Calculated properties

Q: What does r2SCAN+D3(BJ) give for monoclinic Te3Cl2 (tritellurium dichloride) (No. 14) (remark: doubtful)?
A: The mean electron mass is 1.40 electron masses.

Q: What does DFT (PBE) give for tetragonal scandium gallium aluminum nitride (ScGa2AlN4) (No. 111) ((001) in-plane biaxial strain of +1%)?
A: The mean electron mass is 0.28 electron masses.

Task: estimate the WC result for rhombohedral lithium niobium sulfide (LiNbS3) (No. 148) (uniaxial strain ε = +0.75% along [1-100]) (remark: doubtful).
Answer: mean electron mass 0.84 electron masses

Task: estimate the revPBE result for an ultrathin sheet of HfSnSeS3 (+1.6% in-plane uniaxial strain perpendicular to the shortest lattice vector, other dimensions fixed).
Answer: mean electron mass 0.36 electron masses

Q: What does DFT (PBE) give for CsCl-type potassium iodide?
A: The mean electron mass is 0.30 electron masses.
When KI (Fm-3m) is measured, the electron mass is 0.536 m_e (polaron mass, low temperature, cyclotron resonance).

Task: estimate the DFT-LDA result for tetragonal PbGeTi2O6 (No. 123) (remark: doubtful).
Answer: mean electron mass 0.63 electron masses

Q: What does DFT (r2SCAN) give for monoclinic mercury beryllium sulfide (HgBe3S4) (No. 6) (external pressure of 4.5 GPa)?
A: The mean electron mass is 0.44 electron masses.

Task: estimate the GFN1-xTB (tight binding) result for trigonal WMoS2Se2 (No. 164) (under uniaxial strain of +1% in the [1-100] direction, other dimensions fixed) (remark: doubtful: it relaxed to a cell whose proportions differ from the given one's by over 8%).
Answer: mean electron mass 0.62 electron masses

Q: What does DFT-LDA give for orthorhombic magnesium lead sulfide (MgPb2S3) (No. 31)?
A: The mean electron mass is 0.22 electron masses.

Q: What does DFT (PBE) give for monoclinic lithium tantalum niobium oxide (Li2TaNbO6) (No. 5) (under uniaxial strain of +2% in the [010] direction, other dimensions fixed)?
A: The mean electron mass is 2.27 electron masses.

Task: estimate the r2SCAN+rVV10 result for SnPtS4 (P2/m) (on the lattice of TiPtS4).
Answer: mean electron mass 0.61 electron masses

Q: What does DFT (r2SCAN) give for hexagonal YCl3 (yttrium chloride) (No. 176) (under uniaxial strain of -2.4% in the [0001] direction, other dimensions fixed)?
A: The mean electron mass is 1.22 electron masses.